First-principles data

r2SCAN meta-GGA predicts that a Si dangling bond (backed by three N) with the Si replaced by P, near the interface of Si3N4 on the polar faces of Al0.25Ga0.75N (N-face (000-1) Al0.25Ga0.75N/a-Si3N4 interface 2, 1.0 Å into the Si3N4) (remark: one site in one model; the defect moves or rebonds away from this site; the same calculation in HSE06 missed its lab check) has a (+2/0) charge transition level above the VBM of Al0.25Ga0.75N of 1.21 eV.

r2SCAN meta-GGA gives interstitial O near the Al2O3/Al0.25Ga0.75N(0001) interface (0.9 Å into the amorphous Al2O3 from interface 1, the Ga face, (0001), of Al0.25Ga0.75N against Al2O3, bonded to 3 Al at charge +1, bonded to 3 Al at charge -2) (remark: one site in one model; a metastable level in HSE06; the same calculation in HSE06 missed its lab check) a (-1/-2) charge transition level above the VBM of Al0.25Ga0.75N of 1.03 eV.

TASK predicts that N substituting for O near the SiO2/Al0.25Ga0.75N interfaces on both polar faces (5.6 Å into a-SiO2 from interface 1, where SiO2 meets the metal-polar (0001) face of Al0.25Ga0.75N, site with 2 bonds to Si) (remark: one site in one model; the same calculation in HSE06 missed its lab check) has a (+1/0) charge transition level above the VBM of Al0.25Ga0.75N of 0.00 eV and a (0/-1) charge transition level above the VBM of Al0.25Ga0.75N of 1.96 eV.